Calculated properties

formula	space group	method	result
Y5Sb2Te2	Cmce	r2SCAN+rVV10	Y 4d orbital occupancy per atom 2.3; occupied Y 4d band centre relative to EF -2.44 eV; Sb 5s orbital occupancy per atom 1.5; occupied Sb 5s band centre relative to EF -10.15 eV; Sb 5p orbital occupancy per atom 3.7; occupied Sb 5p band centre relative to EF -3.39 eV
LaNbP2O12S	Cc	r²SCAN	P 3p orbital occupancy per atom 1.0; occupied P 3p band center relative to the valence band maximum -4.93 eV; S 3p orbital occupancy per atom 1.2; occupied S 3p band center relative to the valence band maximum -6.64 eV; O 2p orbital occupancy per atom 4.9; occupied O 2p band center relative to the valence band maximum -2.99 eV
2H-VS2	P63/mmc	r2SCAN+rVV10	V 3d orbital occupancy per atom 3.8; occupied V 3d band center relative to the valence band maximum -2.73 eV; S 3p orbital occupancy per atom 4.4; occupied S 3p band center relative to the valence band maximum -3.32 eV
Ga2Pd2SrBa	P-3m1	r²SCAN	Ga 4p orbital occupancy per atom 2.4; occupied Ga 4p band centre relative to EF -2.10 eV